Calculated properties

Formula & Symmetry & Case & Functional & Remark & Result \\
\hline
Ta_Al at the NiAl(110)/α-quartz SiO$_{2}$(0001) coincidence interface with O-terminated SiO$_{2}$ & - & A = 1.74 nm² per solute, coincidence lattice of 15:8 surface meshes, azimuthal rotation 30°, SiO$_{2}$ strained by 2.9% and 0.8% & r2SCAN & not checked against measurements; an idealized interface, with no sites tried inside the SiO2; the partner has distorted; the fracture surfaces are metastable; the conductor would break within itself first; the bare oxygen-rich face may have a lower form & substitutional-solute segregation energy to the NiAl fracture surface from bulk NiAl (negative for favorable segregation) -0.25 eV \\
AlP (F-43m) with Si on 1.56% of the Al sites (3.8×10²⁰ cm⁻³) & - & periodic array of neutral dopants, at the undoped r2SCAN lattice, no spin-orbit coupling & LAK on r2SCAN geometries & the same calculation in HSE06 missed its lab check & theoretical dopant-induced band-gap change ΔE$_{g}$ between host-derived band edges -0.029 eV \\
amorphous phase of In-Ga-Zn-O with 5:1:3 cation stoichiometry & - & O atom (bonded to 1 In, 1 Ga and 2 Zn; 3.26 Å from the defect) at interstitial H (charge +1; as a hydroxyl; nearest metals Ga at 2.3 Å, In at 2.5 Å, Ga at 2.8 Å, In at 2.9 Å and Zn at 3.0 Å) & r2SCAN & not checked against measurements; a learned potential made the glass; includes a lasting rearrangement of the glass; without the cell's charged background, about 0.2 eV higher per unit of positive charge; with the core hole its sign may differ & O 1s binding energy shift in the initial-state approximation, relative to the O mean in the pristine film -0.21 eV; change in the atom's initial-state O 1s binding energy on introducing the defect 0.01 eV \\
InGaZnO4 & - & recoiling O atom, layered, Ga/Zn-ordered structure, axes b < a < c, bonded to 2 Ga and 2 Zn, 182-atom cell at 0 K, kicked along [0.73 1 0.09], 38° from pointing at a bonded neighbour, on a line that passes 0.5 Å from the O atom 3.2 Å ahead, one trajectory after a recoil of 15.7 eV & r2SCAN molecular dynamics & may be off, as a trajectory didn't conserve energy well; may depend on the k-points and the cell's size & ΔE$_{pot}$ at 2.45 fs (relative to the pristine crystal) 1.08 eV; ΔE$_{pot}$ at 4.09 fs (relative to the pristine crystal) 3.06 eV; ΔE$_{pot}$ at 5.77 fs (relative to the pristine crystal) 5.31 eV; ΔE$_{pot}$ at 8.52 fs (relative to the pristine crystal) 5.45 eV; ΔE$_{pot}$ at 12.66 fs (relative to the pristine crystal) 4.21 eV; ΔE$_{pot}$ at 19.04 fs (relative to the pristine crystal) 7.52 eV \\
amorphous phase of In-Ga-Zn-O with 3:1:1 cation stoichiometry & - & In atom (neighbours O at 2.11, 2.12, 2.15 and 2.16 Å; nearest metal Zn at 3.27 Å; 2.12 Å from the defect) with the most spin in its sphere at an O vacancy holding one H (charge 0; as H on metal; the missing O was bonded to 3 In; nearest metals In at 2.0 Å, In at 2.1 Å, In at 2.1 Å, Ga at 3.5 Å and In at 3.8 Å) & r2SCAN & not checked against measurements; a learned potential made the glass; it may ionize in a larger cell; this method's Ga and In couplings were 30 to 70% too small in two measured radicals; the isotropic part lacks core polarization; this form is never the stable one in HSE06 & ¹¹⁵In Fermi contact hyperfine coupling 4535 MHz; ¹¹⁵In hyperfine coupling tensor principal component (smallest in magnitude) 4467 MHz; principal hyperfine parameter A$_{ii}$ of ¹¹⁵In (second largest in magnitude) 4472 MHz; principal value of A(¹¹⁵In) with the largest magnitude 4665 MHz \\
amorphous indium-zinc oxide (2:1 In:Zn) & - & O atom (bonded to 4 Zn; 2.40 Å from the defect) at interstitial H (charge +1; as a hydroxyl; nearest metals Zn at 2.4 Å, In at 2.5 Å, Zn at 2.5 Å, In at 2.9 Å and Zn at 3.1 Å) & HSE06 on r2SCAN geometries & such values missed their lab check; a learned potential made the glass & ¹⁷O quadrupolar coupling constant C_Q 2.58 MHz \\
t-Te & - & potassium at an interstitial site, μ$_{i}$ = μ$_{i}$(pure element) for every species & rev-vdW-DF2 with HSE06 band edges & an unsure finite-size correction; a lower state may be missing; not converged with the cell's size; not checked against measurements & formation energy (E$_{F}$ = E$_{g}$/2) -0.14 eV; energetically most favorable charge state, Fermi level halfway between VBM and CBM 1 e \\
hexagonal VN & P$\bar{6}$m2, No. 187 & iridium-for-vanadium substitution & PBEsol on r2SCAN geometries & not checked against measurements & solution energy of Ir relative to bulk Ir and bulk V 5.02 eV \\